Computed values

| Crystal | Space group | Case | Method | Cell volume per atom [A^3/atom] |
|---|---|---|---|---|
| tetragonal MgY2 | I4/mmm, No. 139 | +0.75% biaxial strain parallel to (100) | DFT (PBEsol) | 28 |